{"compound": "TaI5* + Si* → TaI4* + SiI* on TaSi2(10-12) (Si termination, precovered with 11.8 Si per nm²)", "system": "1.53 nm² cell", "method": "rev-vdW-DF2", "remark": "the barrier may be too high, as the path starts above the reactants' lowest state; the surface itself rearranges", "TS Ta···I distance (bond cleavage) [angstrom]": 3.15, "transition-state I–Si distance for the bond being formed [angstrom]": 2.83, "imaginary frequency of the transition state (magnitude, rigid slab) [cm-1]": 18, "net Bader charge of the adsorbate at the transition state [e]": -0.10, "ZPE correction to the forward barrier [eV]": -0.01}